[DFT-r2SCAN] KCrP₂S₇ (C2, no. 5) (remark: doubtful: it includes the strain energy of another functional's geometry): formation energy per atom = -0.74 eV/atom
[DFT-PBE] potassium lanthanum ruthenium selenide (KLaRu₂Se₆) (P4/mmm, no. 123): degree of spin polarisation around EF = -8.29 %, largest local magnetic moment (spin contribution) = 0.672 μ_B
[PET-OMat-S (machine-learned potential)] L12 Fe₃Ga (Pm-3m, no. 221), -0.8% [001] uniaxial strain (remark: without LO-TO splitting): highest phonon wavenumber at q = 0 (without LO–TO splitting) = 278 1/cm
[DFT-PBEsol] niobium oxide (NbO₂) (I4₁/amd, no. 141), biaxially strained by -1.5% in the (001) plane: a-axis length = 3.942 angstrom, unit cell dimension c = 8.751 angstrom, theoretical density = 6.101 g cm⁻³, avg. NN distance rNN = 1.971 angstrom, minimum distance from Nb to its nearest neighbors = 1.971 angstrom, maximum first-shell Nb–neighbour separation r_max = 2.150 angstrom; vs expt.: unstrained NbO2 (tetragonal, I41/a): density = 5.9 g/cm³ (theoretical density)
[HSE06@PBE] SnS2, sheet: calculated bandgap = 2.41 eV
[HSE06@PBE] corundum-type Ga₂O₃, biaxially strained by -0.8% in the (0001) plane: calculated smallest direct gap = 4.718 eV; vs expt.: unstrained Ga2O3 (α (corundum), R-3c): smallest direct gap = 5.3 eV
[DFT-PBE] AgCuGeS₃ (Cm, no. 8) (remark: without LO-TO splitting): highest phonon wavenumber at q = 0 (without LO–TO splitting) = 367 1/cm
[DFT-PBE] yttrium scandium gallium nitride (YScGaN₃) (P3m1, no. 156): electron effective mass m* = 0.35 mₑ
[DFT-PBEsol] intermetallic Fe₂CoMn (P4/mmm, no. 123) (remark: doubtful): magnetic moment per atom = 0.71 Bohr magnetons per atom
[DFT-r2SCAN] Ga₆AsSb₅ (Cm, no. 8), biaxially strained by +1% in the (001) plane: strain energy Es = 1.985 meV per atom, direction-averaged in-plane stress σip (positive for tension) = 1.183 GPa
[RPBE] hafnium molybdenum nitride (HfMoN₂) (P-3m1, no. 164) (remark: without LO-TO splitting): highest phonon wavenumber at q = 0 (without LO–TO splitting) = 515 1/cm
[DFT-PBE] Cd2MgTe3 (I-4m2): cell volume per atom = 35.4 Å3/atom